Simulation summary

InGaZnO4 in the amorphous state, O atom (bonded to 3 In and 1 Zn; 3.52 Å from the defect) at interstitial H (charge -1; as H on metal; nearest metals In at 1.8 Å, In at 2.0 Å, Ga at 3.0 Å, Ga at 3.0 Å and In at 3.1 Å) / HSE06 on r2SCAN geometries (remark: such values missed their lab check; a learned potential made the glass; usually not the lowest form at this charge; includes a lasting rearrangement of the glass) / C_Q (e²qQ/h) of ¹⁷O 1.65 MHz
non-crystalline In–Ga–Zn oxide with [In]:[Ga]:[Zn] = 2:2:1, O atom (bonded to 2 In and 2 Zn at 2.02 to 2.19 Å), defect-free, melt-quenched sample 8 / r2SCAN with semicore states (remark: such values missed their lab check; a learned potential made the glass) / C_Q (e²qQ/h) of ¹⁷O 1.39 MHz
non-crystalline In–Ga–Zn oxide with [In]:[Ga]:[Zn] = 2:3:1, O atom (bonded to 1 Ga and 2 Zn at 1.84 to 1.97 Å), defect-free, melt-quenched sample 1 / r2SCAN with semicore states (remark: such values missed their lab check; a learned potential made the glass) / C_Q (e²qQ/h) of ¹⁷O 4.65 MHz
non-crystalline In–Ga–Zn oxide with [In]:[Ga]:[Zn] = 4:2:3, O atom (bonded to 3 In at 2.06 to 2.11 Å), defect-free, melt-quenched sample 6 / LAK on r2SCAN geometries (remark: such values missed their lab check; a learned potential made the glass) / C_Q (e²qQ/h) of ¹⁷O 4.16 MHz
non-crystalline In–Ga–Zn oxide with [In]:[Ga]:[Zn] = 1:3:2, O atom (bonded to 2 In and 2 Ga; 3.69 Å from the defect) at interstitial H (charge +1; as a hydroxyl; nearest metals Ga at 2.5 Å, Zn at 2.7 Å, In at 2.8 Å, Ga at 3.4 Å and Ga at 3.4 Å) / DFT (r2SCAN) (remark: such values missed their lab check; a learned potential made the glass) / C_Q (e²qQ/h) of ¹⁷O 1.35 MHz / electric-field-gradient (EFG) asymmetry η 0.83
non-crystalline In–Ga–Zn oxide with [In]:[Ga]:[Zn] = 3:1:2, O atom (bonded to 1 In, 1 Ga and 2 Zn at 1.86 to 2.42 Å), defect-free, melt-quenched sample 5 / HSE06 on r2SCAN geometries (remark: such values missed their lab check; a learned potential made the glass) / C_Q (e²qQ/h) of ¹⁷O 3.94 MHz
amorphous In-Ga-Zn oxide (In:Ga:Zn = 1:1:2), O atom (bonded to 1 In, 1 Ga and 2 Zn; 3.24 Å from the defect) at an O vacancy holding one H (charge +1; as H on metal; the missing O was bonded to 1 Ga and 2 Zn; nearest metals Ga at 1.8 Å, Zn at 2.0 Å, Zn at 2.5 Å, Zn at 3.5 Å and Zn at 3.7 Å) / LAK on r2SCAN geometries (remark: such values missed their lab check; a learned potential made the glass) / C_Q (e²qQ/h) of ¹⁷O 3.50 MHz
non-crystalline In–Ga–Zn oxide with [In]:[Ga]:[Zn] = 1:2:1, O atom (bonded to 2 In and 1 Ga at 1.83 to 2.11 Å), defect-free, melt-quenched sample 1 / DFT (r2SCAN) (remark: such values missed their lab check; a learned potential made the glass) / C_Q (e²qQ/h) of ¹⁷O 6.31 MHz / electric-field-gradient (EFG) asymmetry η 0.32
non-crystalline In-Ga oxide of metal composition In:Ga = 1:5, O atom (bonded to 1 In and 2 Ga; 3.62 Å from the defect) at interstitial H (charge +1; as a hydroxyl; nearest metals Ga at 2.3 Å, Ga at 2.4 Å, Ga at 2.5 Å, In at 3.1 Å and In at 3.2 Å) / HSE06 on r2SCAN geometries (remark: such values missed their lab check; a learned potential made the glass) / C_Q (e²qQ/h) of ¹⁷O 5.83 MHz
amorphous In-Ga-Zn oxide (In:Ga:Zn = 1:3:6), O atom (bonded to 4 Zn at 1.95 to 2.01 Å), defect-free, quenched sample 1 / r2SCAN with semicore states (remark: such values missed their lab check; a learned potential made the glass) / C_Q (e²qQ/h) of ¹⁷O 1.64 MHz
non-crystalline In–Ga–Zn oxide with [In]:[Ga]:[Zn] = 5:1:6, O atom (bonded to 1 Ga and 3 Zn at 1.88 to 2.18 Å), defect-free, melt-quenched sample 1 / HSE06 on r2SCAN geometries (remark: such values missed their lab check; a learned potential made the glass) / C_Q (e²qQ/h) of ¹⁷O -3.35 MHz
Ga2O3 in the amorphous state, O atom (bonded to 3 Ga; 3.72 Å from the defect) at an O vacancy holding one H (charge +1; as H on metal; the missing O was bonded to 3 Ga; nearest metals Ga at 1.7 Å, Ga at 1.8 Å, Ga at 2.4 Å, Ga at 3.0 Å and Ga at 3.1 Å) / HSE06 on r2SCAN geometries (remark: such values missed their lab check; a learned potential made the glass; includes a lasting rearrangement of the glass) / C_Q (e²qQ/h) of ¹⁷O 5.29 MHz
non-crystalline In-Zn oxide of metal composition In:Zn = 1:5, O atom (bonded to 4 Zn; 3.00 Å from the defect) at an O vacancy (charge 0; the missing O was bonded to 4 Zn; nearest metals Zn at 1.5 Å, Zn at 1.8 Å, Zn at 2.0 Å, Zn at 2.4 Å and Zn at 3.2 Å) / DFT (r2SCAN) (remark: such values missed their lab check; a learned potential made the glass) / C_Q (e²qQ/h) of ¹⁷O 2.18 MHz / electric-field-gradient (EFG) asymmetry η 0.86
amorphous In-Ga oxide (In:Ga = 3:1), O atom (bonded to 4 In; 2.82 Å from the defect) at interstitial H (charge +1; as a hydroxyl; nearest metals In at 2.7 Å, In at 2.8 Å, In at 2.8 Å, Ga at 3.0 Å and In at 3.2 Å) / HSE06 on r2SCAN geometries (remark: such values missed their lab check; a learned potential made the glass; includes a lasting rearrangement of the glass) / C_Q (e²qQ/h) of ¹⁷O 2.19 MHz
amorphous In-Ga-Zn oxide (In:Ga:Zn = 4:1:1), O atom (bonded to 2 In and 1 Ga; 2.90 Å from the defect) at an O vacancy (charge +2; the missing O was bonded to 3 In and 1 Ga; nearest metals In at 2.2 Å, In at 2.4 Å, Ga at 2.6 Å, In at 2.8 Å and In at 3.8 Å) / LAK on r2SCAN geometries (remark: such values missed their lab check; a learned potential made the glass) / C_Q (e²qQ/h) of ¹⁷O 3.86 MHz
non-crystalline In–Ga–Zn oxide with [In]:[Ga]:[Zn] = 2:1:1, O atom (bonded to 2 In and 1 Ga; to 2 In and 2 Ga without the defect; 3.87 Å from the defect) at interstitial H (charge +1; as a hydroxyl; nearest metals Zn at 2.4 Å, Ga at 2.5 Å, In at 2.6 Å, In at 2.7 Å and In at 2.7 Å) / DFT (r2SCAN) (remark: such values missed their lab check; a learned potential made the glass; the sign means little, as η is near 1) / C_Q (e²qQ/h) of ¹⁷O -4.01 MHz / electric-field-gradient (EFG) asymmetry η 0.99